Simulation summary

Q: What does r²SCAN give for Mg₃ScAlSiO₈ (Cm)?
A: The CBM effective mass is 0.46 m_e.

Task: estimate the HSE06 result for Cs₂PoCl₂Br₄ (I4/mmm).
Answer: CBM effective mass 0.56 m_e

Q: What does LDA give for Al₃Ga₃PAs₅ (R3)?
A: The CBM effective mass is 0.08 m_e.

Q: What does optB88-vdW give for Sr₂SbSnP (P2₁/m)?
A: The CBM effective mass is 0.18 m_e.

Q: What does PBEsol give for Cr₂MnZnF₈ (C2/m) (remark: not the ground state)?
A: The CBM effective mass is 0.75 m_e.

Q: What does PBEsol give for CaCuTeF (P4/nmm)?
A: The CBM effective mass is 0.24 m_e.

Q: What does r2SCAN+rVV10 give for MgS (Cm)?
A: The CBM effective mass is 0.27 m_e.

Task: estimate the PBEsol+D3(BJ) result for Cs₆GaBAs₄ (C2).
Answer: CBM effective mass 0.31 m_e

Q: What does PBEsol+D3 give for ZnSnS₃ (R-3)?
A: The CBM effective mass is 0.14 m_e.

Q: What does HSE06 give for an ultrathin sheet of MgTeMoO₆ (P2₁2₁2) (2-layer)?
A: The CBM effective mass is 1.07 m_e.

Task: estimate the LDA result for Al₂AsSb (P3m1).
Answer: CBM effective mass 0.19 m_e

Q: What does PBEsol give for CsLiCdO₂ (C2/m)?
A: The CBM effective mass is 0.33 m_e.

Task: estimate the r2SCAN+D3(BJ)-ATM result for LaTaN₂O (P2₁/m).
Answer: CBM effective mass 0.69 m_e

Task: estimate the PBEsol result for RbCdBiBr₂Cl₄ (C2) (remark: doubtful).
Answer: CBM effective mass 0.98 m_e

Task: estimate the LDA result for Sr₅N₂S₂ (C2/m).
Answer: CBM effective mass 0.27 m_e

Q: What does PBEsol give for CuAg₃Cd₂I₈ (C2)?
A: The CBM effective mass is 0.21 m_e.